Task: estimate the rev-vdW-DF2//r²SCAN+rVV10 result for the etch step (*Si)2(*SiH)SiH + H2O(g) + NH3(g) → (*Si)2(*SiH)Si(OH) + H2(g) + NH3(g) (H2O replacing H, with NH3 as the proton's relay) on Si(100)-(2×1):H with one H on each dimer atom (1.18 nm² cell) (remark: not checked against measurements).
Answer: total adsorption energy of both molecules before reaction, negative if bound -0.62 eV, ΔEr from isolated reactants to desorbed products -0.58 eV, energy change from the separated reactants to the products as adsorbed, desorption not included -0.94 eV and energy to desorb both gaseous products 0.36 eV

Task: estimate the r²SCAN+rVV10 result for the etch step (*N)SiF3 + HF(g) + NH3(g) → *NH + NH3(g) + SiF4(g) (HF breaking the last Si-N back bond, with NH3 as the proton's relay; once the site has reacted with 2 HF; the site also has a dative bond) on β-Si3N4(0001) surface with 6.0 NH2 and 6.0 NH groups per nm² (1.50 nm² cell) (remark: not checked against measurements; the reference surface relaxed to a lower form).
Answer: total adsorption energy of both molecules before reaction, negative if bound -1.36 eV, ΔEr from isolated reactants to desorbed products -0.58 eV, energy change from the separated reactants to the products as adsorbed, desorption not included -1.99 eV and energy to desorb both gaseous products 1.41 eV

Q: What does HSE06-D3(BJ)//r²SCAN+rVV10 give for the reaction O-Hf(MeCp)2(OMe)* + H2O + H2O → O-Hf(MeCp)2(OH)* + MeOH + H2O (co-reactant's ligand exchange; following O-H* + Hf(MeCp)2Me(OMe) → O-Hf(MeCp)2(OMe)* + CH4; the grafted Hf is bonded to one O of the surface) on α-cristobalite SiO2(101) terminated by 4.9 non-geminal single silanol groups per nm² (1.63 nm² cell) (remark: not checked against measurements)?
A: The E_coads of both molecules before reaction, negative = bound is -1.19 eV, the reaction energy after desorption of the gaseous product, relative to the separated reactants is 0.31 eV, the ΔE_rxn from the separated reactants to the separated products, at the most favourable site found is -0.09 eV, the E_rxn with the gaseous product still adsorbed, relative to the separated reactants is -0.39 eV and the ΔE_des for release of both gas-phase products is 0.70 eV.

Q: What does HSE06-D3(BJ)//r²SCAN+rVV10 give for the etch step (*Ge)(*GeH)(*Si)Si(OH) + H2O(g) + H2O(g) → (*GeH)(*Si)Si(OH)2 + *GeH + H2O(g) (H2O breaking the Si-Ge back bond, with a second H2O as the proton's relay) on dimerized Si0.5Ge0.5(100) with OH at the Si end and H at the Ge end of each dimer, on alternating sides of the row (at the Si that starts bonded to O at 1.66, Si at 2.36, Ge at 2.39 and Ge at 2.47 Å, whose 2.39 Å bond breaks, 1.22 nm² cell) (remark: not checked against measurements; one random arrangement of the alloy)?
A: The total adsorption energy of the two co-adsorbed reactants (negative for exothermic adsorption) is -1.27 eV, the relative energy of the separated products (separated reactants = 0) is -0.14 eV, the overall reaction energy at the best site identified (reactants and products both separated) is -0.23 eV, the energy of reaction from infinitely separated reactants to surface-bound products prior to desorption is -0.80 eV and the energy required to desorb the volatile reaction product is 0.66 eV.